RPA@r2SCAN run on tetragonal Zr3MoRu2 [P4/mmm, No. 123] finished: ΔEf = -0.44 eV/atom
DFT-LDA run on tetragonal Sc3Li2Zn [P4/mmm, No. 123] finished: ΔEf = 0.01 eV/atom
r2SCAN meta-GGA run on trigonal RbScGeBr6 [P312, No. 149] finished: ΔEf = -1.65 eV/atom
DFT-LDA run on tetragonal GaAl6As7 [I-4m2, No. 119] finished: ΔEf = -0.44 eV/atom
r2SCAN meta-GGA run on orthorhombic Sc8In2AlGa [Imm2, No. 44] finished: ΔEf = -0.47 eV/atom
rev-vdW-DF2 run on In3TePS [P3m1] finished: ΔEf = -0.29 eV/atom
PBEsol+D3(BJ) run on Ag8SF6 [R-3] (remark: doubtful: it includes the strain energy of another functional's geometry) finished: ΔEf = -0.67 eV/atom
DFT-LDA run on hexagonal TaCuSn [P63/mmc, No. 194] (remark: doubtful: it includes the strain energy of another functional's geometry) finished: ΔEf = 0.10 eV/atom
MACE-MPA-0 (machine-learned potential) run on orthorhombic TaMo5 [Cmmm, No. 65] finished: ΔEf = -0.08 eV/atom
DFT-LDA run on tetragonal Mg2HfZrCu4 [P4/mmm, No. 123] finished: ΔEf = -0.17 eV/atom
DFT (PBEsol) run on La2AgIn3 [P3m1] finished: ΔEf = -0.53 eV/atom
r2SCAN meta-GGA run on pilsenite (Bi4Te3) finished: ΔEf = -0.19 eV/atom
MS2 run on CsZnSb [P63/mmc] (remark: doubtful: it includes the strain energy of another functional's geometry) finished: ΔEf = -0.36 eV/atom
SevenNet-l3i5 (machine-learned potential) run on InPO4 [Cmmm] finished: ΔEf = -1.52 eV/atom
DFT (PBEsol) run on Ba2MgCd3Ge4 [C222] finished: ΔEf = -0.43 eV/atom
r2SCAN meta-GGA run on triclinic SnGe3S8 [P1, No. 1] finished: ΔEf = -0.33 eV/atom
HSE06 hybrid DFT run on hexagonal Zr4AlB7 [P-6m2, No. 187] finished: ΔEf = -0.87 eV/atom
r2SCAN meta-GGA run on tetragonal Ni2AgGe [P4/mmm, No. 123] finished: ΔEf = 0.09 eV/atom
DFT (PBEsol) run on tetragonal ZrTi2Si2 [P4/mbm, No. 127] finished: ΔEf = -0.83 eV/atom
HSE06 hybrid DFT run on orthorhombic BaCaCuAg [Amm2, No. 38] (remark: doubtful: it includes the strain energy of another functional's geometry) finished: ΔEf = -0.13 eV/atom
PET-OMat-S (machine-learned potential) run on tetragonal ZnLaRu2Ge2 [P4mm, No. 99] finished: ΔEf = -0.41 eV/atom
r2SCAN meta-GGA run on monoclinic Ag2CdSnS4 [Pm, No. 6] finished: ΔEf = -0.41 eV/atom; vs expt.: Ag2CdSnS4 (phase not stated): formation enthalpy = -0.4966 eV/atom (298 K)
DFT (PBEsol) run on YPdZnGa2 [I-4m2] finished: ΔEf = -0.65 eV/atom
DFT (PBEsol) run on Ca2Fe4B4ON [Cmmm] finished: ΔEf = -0.76 eV/atom